Calculated properties

crystal & space group & system & theory & remark & result & measured \\
\hline
PbCdTe2 & P3m1 & - & LDA (VWN) & - & theoretical minimum direct energy gap 1.143 eV & - \\
SnSiGeO$_{6}$ & P1, #1 & +0.8% biaxial strain in the (010) plane & DFT-LDA & - & theoretical band gap 2.88 eV & - \\
Bi$_{3}$SbPO$_{4}$Cl & Cm, #8 & -1.2% biaxial strain in the (001) plane & DFT (PBE) & - & E(ε) − E(0) 2.166 meV atom⁻¹; mean in-plane normal stress in the tension-positive convention -1.309 GPa & - \\
In3GaAs4 & P-43m & -0.8% uniaxial strain along [111] & PBE+D3 & - & E(ε) − E(0) 0.471 meV atom⁻¹; uniaxial stress σ (positive in tension) -0.655 GPa & - \\
ReWS$_{2}$Se$_{2}$ & P3m1, #156 & - & PBE+D3(BJ) & - & formation energy from the elements -0.49 eV atom⁻¹ & - \\
Pd-Fe compound Pd$_{3}$Fe & I4/mmm, #139 & - & DFT (PBEsol) & - & DOS near E$_{F}$ (about ±0.2 eV) 0.748 states/eV per atom; avg. Fermi velocity v$_{F}$ 2.981 10⁵ m/s; degree of spin polarisation around E$_{F}$ -43.29 %; largest on-site spin moment 3.203 μB & Pd3Fe (Cu3Au (L1_2) type, ordered, Pm-3m): ordered moment = 3 μB (for Fe, extrapolated to 0 K, neutron diffraction and magnetization) \\
zirconium titanium vanadium silicide (ZrTi$_{2}$VSi$_{4}$) & Pmm2, #25 & on the lattice of TaTi2VSi4 & LAK & doubtful: the k-mesh, or the interpolation on it, may be too coarse & DOS near E$_{F}$ (about ±0.2 eV) 0.510 states/eV per atom & - \\
TiSi$_{2}$C$_{3}$ & I$\bar{4}$m2, #119 & +2% biaxial strain in the (001) plane, other dimensions held & r2SCAN meta-GGA & - & E(ε) − E(0) 12.66 meV atom⁻¹; mean in-plane normal stress in the tension-positive convention 8.651 GPa & - \\
Pt$_{10}$Tl$_{2}$AsP & Pmmm, #47 & - & PET-OMAD-S (machine-learned potential) & - & bulk modulus B$_{0}$ 205 GPa & - \\
alpha-NaS & P-62m & -2% biaxial strain in the (0001) plane & DFT (PBE) & - & average electron effective mass 0.39 m₀ & - \\
GaAlNP & P3m1, #156 & -1% biaxial strain in the (0001) plane & DFT (PBEsol) & - & average volume per atom 14.8 Å3/atom & - \\
AuCu2 & I4/mmm & -0.5% uniaxial strain along [110] & DFT (PBEsol) & - & mean ε$_{trans}$ 0.171 % & - \\